{"compound": "BaPtBiSb", "space_group": "Cmcm, #63", "method": "r2SCAN+rVV10", "mean atomic volume [Å3/atom]": 29.1}